First-principles data

When rhombohedral CdB₂PbO₆ (space group R-3) is calculated with PBEsol (remark: without LO-TO splitting), the highest Γ-point phonon frequency is 1209 cm⁻¹.
When tetragonal Ba₄PBiO (space group I4mm) is calculated with SevenNet-l3i5+D3(BJ) (machine-learned potential) (remark: without LO-TO splitting), the highest Γ-point phonon frequency is 258 cm⁻¹.
We ran r²SCAN+SOC on tetragonal La₂CdCu (space group P4/mmm) (using the La₂AgCu cell parameters) and found that its calculated electronic band gap is 0.00 eV.
When trigonal PtPbPO₆ (space group P312) (using the PtPbAsO₆ cell parameters) is calculated with r²SCAN+rVV10, the D(E) averaged from about 0.2 eV below to about 0.2 eV above E_F is 0.599 states/eV per atom.
We ran r²SCAN-L on rhombohedral Mg₂CdZnO₄ (space group R3m) and found that its m_e* is 0.29 m_e.
We ran PBEsol on trigonal CsK₅Bi₂ (space group P3m1) (remark: doubtful) and found that its D(E) averaged from about 0.2 eV below to about 0.2 eV above E_F is 0.539 states/eV per atom.
We ran PBEsol on cubic MgHfNi₄ (space group F-43m) and found that its resistivity ρ at 300 K is 24.9 μΩ cm.
We ran r2SCAN on cubic CuAt (space group F-43m) (remark: without LO-TO splitting) and found that its highest Γ-point phonon frequency is 117 cm⁻¹.
We ran HSE06 on rhombohedral ScAlN₂ (space group R3m) ((11-20) biaxial strain, ε = -3%) and found that its calculated min. direct gap is 4.290 eV.
When tetragonal In₂Al₃N₅ (space group I-4m2) is calculated with HSE06, the E_form is -0.79 eV/atom.
We ran evGW@r²SCAN on tetragonal Cu₂InAlS₄ (space group I-42m) (using the Cu₂GaAlS₄ cell parameters) and found that its calculated min. direct gap is 1.915 eV.
When Rb2SrSe2O8 (space group R-3m) is calculated with PBEsol, the cell volume per atom is 16.1 Å³ per atom.
When BaZrSe3 (space group Cmmm) is calculated with MACE-MPA-0 (machine-learned potential), the cell volume per atom is 29.5 Å³ per atom.
We ran PBEsol on Sb3Se2 (space group R-3m) (on the lattice of Sb3Te2) and found that its D(E) averaged from about 0.2 eV below to about 0.2 eV above E_F is 0.681 states/eV per atom.
We ran PET-OMat-S (machine-learned potential) on Rb3VO4 (space group P-43m) and found that its incompressibility is 30 GPa.
We ran PBEsol on hexagonal Hf₂SiO (space group P6₃/mmc) (remark: without LO-TO splitting) and found that its highest Γ-point phonon frequency is 463 cm⁻¹.
When rhombohedral MgCdS₂ (space group R-3m) is calculated with PBEsol, the E_form is -0.79 eV/atom.
We ran r2SCAN on tetragonal AgCuSc₂S₄ (space group I-42m) and found that its directionally averaged hole effective mass (harmonic mean) is 1.304 m_e and its largest normal-mode wavenumber at the simulation cell's Brillouin-zone center is 345.4 cm⁻¹.
We ran PBEsol on tetragonal ScAuAg₂ (space group P4mm) and found that its D(E) averaged from about 0.2 eV below to about 0.2 eV above E_F is 0.431 states/eV per atom, its ⟨v_F⟩ is 5.753 10⁵ m/s, its Voigt–Reuss–Hill shear modulus is 35.93 GPa, its Young's modulus (Voigt–Reuss–Hill average) is 97.61 GPa, its elastic stiffness constant C11 is 133.1 GPa and its elastic stiffness constant C12 is 113.9 GPa.
When unstrained GaAs0.5Sb0.5 (alloy, F-43m) is measured, the band gap is 0.81 eV. When trigonal Ga₂AsSb (space group P3m1) (using the Al₂AsSb cell parameters) is calculated with PBEsol, the calculated electronic band gap is 0.00 eV.
We ran SevenNet-0 (machine-learned potential) on Th2As2Se (space group P-3m1) and found that its lowest ω_opt(Γ) (< 0 if imaginary) is 60.69 cm⁻¹.
We ran MACE-MPA-0 (machine-learned potential) on Hf4N (space group Cmmm) (on the lattice of Ti4N) and found that its lowest ω_opt(Γ) (< 0 if imaginary) is -45.70 cm⁻¹.
We ran r2SCAN on InAuNiSn (space group P3m1) and found that its unit-cell edge length a is 4.152 Å, its lattice constant c is 5.237 Å, its ρ_calc is 10.39 g/cm^3 and its mean nearest-neighbour (NN) spacing is 2.625 Å.
We ran MACE-MPA-0 (machine-learned potential) on triclinic RbHgBiBr₃Cl₃ (space group P1) and found that its E_form is -1.16 eV/atom.